Simulation summary

| Compound | Theory | Remark | Valence band discontinuity ΔE_v (positive if higher in 4H-SiC) [eV] |
|---|---|---|---|
| Ga₀.₆Al₀.₄O₁.₅/4H-SiC | r2SCAN with hybrid band edges | a learned potential made the glass | 2.721 |